First-principles data

## GeSi2Sn3 (P3m1, no. 156), -1% biaxial strain in the (10-10) plane
PBE results
cell volume per atom: 28.1 Å³/atom

## MgO3Zn2 (Cm, no. 8)
rigid-ion Morse (force field) results
cell volume per atom: 11.8 Å³/atom

## C2SiW (P-4m2, no. 115)
r2SCAN results
cell volume per atom: 11.8 Å³/atom

## As2CuGaRb (P-4m2, no. 115)
PBE results
cell volume per atom: 27.6 Å³/atom